Simulation summary

- NaLi2LaBi2 (P-3m1): HSE06 hybrid DFT mean electron effective mass 0.37 m_e
- Li2BeSiTe4 (P1): PBEsol+D3 mean electron effective mass 0.48 m_e
- monoclinic NiWO4, 8 GPa: r2SCAN meta-GGA mean electron effective mass 0.99 m_e
- polar orthorhombic ZrO2, biaxial ε∥ = -1.5%, (010) plane: HSE06 hybrid DFT mean electron effective mass 1.78 m_e
- rhombohedral MoS2, strained +1.5% in shear between [1-100] and [0001]: non-SCC DFTB+LJ (tight binding) (remark: doubtful) mean electron effective mass 0.85 m_e; vs measured: MoS2 (P63/mmc): electron mass 0.85 m_e (approximate, electron-doped surface layer, density of order 1e13 cm-2, ARPES)
- Al5Ga3N8 (C222): HSE06 hybrid DFT mean electron effective mass 0.33 m_e
- Cu2CdSiTe4 (Ama2): TM (remark: doubtful) mean electron effective mass 0.12 m_e
- CsCl-type SrTe (Pm-3m), at 2 GPa: DFT (PBEsol) (remark: doubtful: the gap is so narrow that the bands may be inverted) mean electron effective mass 0.35 m_e